First-principles data

## PtNi3GeSi3 in Pm, -0.8% biaxial strain in the (001) plane
r²SCAN results
density of states within about 0.2 eV of the Fermi level: 0.320 states/eV per atom

## CrAsS$_4$, ultrathin sheet, +0.75% in-plane biaxial strain
PBEsol results
remark: not the ground state; doubtful: the k-mesh, or the interpolation on it, may be too coarse
net moment: 0.48 μB per atom

## bütschliite K$_2$CaC$_2$O$_6$
PBEsol results
remark: doubtful
hole mass (harmonic mean over directions): 2.189 m_e

## MgCdF$_4$ in Cmmm, (010) biaxial strain, ε = +3%
LDA results
lowest optical phonon at the zone centre (negative if imaginary): 60.78 cm⁻¹